First-principles data

1. BaAgZn2 in R3m: r²SCAN+SOC density of states within about 0.2 eV of the Fermi level 0.545 states/eV per atom, mean Fermi velocity 5.778 10⁵ m/s
2. Li2ZrO3 in Cmmm, (100) surface, 4.2 Å film: PBEsol surface energy 0.75 J/m²